According to r2SCAN, the neutral point defect v_{Al} in alpha-lithium aluminum oxide (64-atom supercell) has a net μ_spin per cell of 3 μ_B and a maximum spin magnetic moment on a single atom of 0.371 μ_B.